First-principles data

According to DFT-PBEsol, the band of the umbrella of CH3 bonded to N (6 modes per cell) at the reacting site after the step Zn-O-H* + Hf(NMe2)4 → Zn-O-Hf(NMe2)3* + HNMe2 (earlier: ZnMe2 binds at O-H and loses Me as CH4, then H2O replaces the grafted group's Me with OH, releasing CH4) on α-cristobalite SiO2(101) surface with 4.9 single silanol groups per nm² (cell area 1.6 nm²) (remark: not checked against measurements; the product may have lower forms; rough, from few k-points) has an infrared intensity per cell, sum of the two in-plane polarizations of 15 km/mol.
According to DFT-PBEsol, the band of the antisymmetric C-H stretch of CH3 bonded to Ge (2 modes per cell) at the reacting site before the step CH3* + H* → CH4(g) (at two bonded surface atoms (Ge-CH3 and Ge-H)) on Si(110) surface with all other sites capped by H (cell area 1.3 nm²) (remark: not checked against measurements; rough, from few k-points) has an infrared intensity per cell, sum of the two in-plane polarizations of 3.5 km/mol.